r²SCAN+rVV10 gives CaEuTe2 in R-3m a mean Bader atomic volume of calcium of 14.9 Å^3, a mean Bader atomic volume of europium of 21.8 Å^3 and a mean Bader atomic volume of tellurium of 48.3 Å^3.